Computed values

Task: estimate the hybrid DFT (HSE06) result for Al1 Ba2 S6 Ta1 (R3̄m, rhombohedral).
Answer: computed minimum direct band gap 1.22 eV, computed energy gap including spin-orbit interaction 1.21 eV and computed SOC-corrected minimum direct gap 1.21 eV

Q: What does r2SCAN+rVV10 give for CdZnSn2Sb4 (I-4)?
A: The convex hull distance ΔE_hull is 4 meV/atom, the E_coh per atom is 2.70 eV/atom, the theoretical density is 5.73 g/cm3 and the ΔHf (incl. SOC) is -0.064 eV/atom.

Q: What does r2SCAN+U shifted to the HSE06 gap give for Co1 Mg1 Mn3 O8 (R3̄m, rhombohedral)?
A: The long-wavelength refractive index is 2.29, the electronic contribution to the dielectric constant is 5.26, the optical constant n at 589 nm is 2.45, the long-wavelength birefringence is 0.256, the optical anisotropy Δn (589 nm) is 0.313 and the absorption threshold for vertical transitions at α = 1 μm⁻¹ is 2.64 eV.

Q: What does r2SCAN+rVV10 give for Br6 Li1 Ru1 Tl1 (P312, trigonal)?
A: The ΔHf is -0.77 eV/atom.

Q: What does r2SCAN+rVV10 give for Ac1 O1 Tl2 (P4/nmm, tetragonal)?
A: The bare Drude plasma energy is 4.95 eV, the unscreened plasma energy (minimum over polarisation directions) is 0.62 eV, the energy of the lowest plasmon mode is 9.73 eV, the −ε1/ε2 at 633 nm is 0.04, the solar-weighted absorptance of an optically thick sample is 37 % and the visible light transmittance of a 10 nm film is 29 %.

Q: What does r2SCAN shifted to the HSE06 gap give for Fr2ZrTe3O12 (R-3m)?
A: The long-wavelength refractive index is 1.90, the electronic contribution to the dielectric constant is 3.60, the optical constant n at 589 nm is 1.94, the long-wavelength birefringence is 0.045, the optical anisotropy Δn (589 nm) is 0.051 and the Vd is 32.

Task: estimate the DFT (r2SCAN) result for Am1 C2 Li1 N4 (P2₁/m, monoclinic).
Answer: magnitude of the Am spin magnetic moment with spin-orbit coupling 5.42 μB and net spin moment μS from a spin-orbit calculation 5.84 μB per formula unit

Task: estimate the hybrid DFT (HSE06) result for Ga2 Li1 Na1 Se4 (I4̄, tetragonal).
Answer: computed minimum direct band gap 3.07 eV and computed energy gap including spin-orbit interaction 3.01 eV

Task: estimate the DFT (r2SCAN) result for Gd3 Nb1 O4 S3 (Pna2₁, orthorhombic).
Answer: E(VB) − E(VB−1) in the spin channel of the valence-band maximum 0.00 eV

Task: estimate the DFT (r2SCAN) result for CaNi4Zn (F-43m).
Answer: net spin moment 0.25 μB/atom

Task: estimate the DFT (r2SCAN) result for Al1 Ga5 In2 (P1̄, triclinic).
Answer: ε2 at 0.5 eV excluding the intraband (Drude) term 130, ε2 at 0.75 eV excluding the intraband (Drude) term 74, ε2 at 1 eV excluding the intraband (Drude) term 54, ε2 at 1.25 eV excluding the intraband (Drude) term 46, ε2 at 1.5 eV excluding the intraband (Drude) term 44 and ε2 at 2 eV excluding the intraband (Drude) term 34

Task: estimate the r2SCAN+rVV10 result for Cu3 Nb1 S1 Te3 (R3m, rhombohedral).
Answer: in-plane electron effective mass m*ab 0.99 m_0 and c-axis electron effective mass 1.2 m_0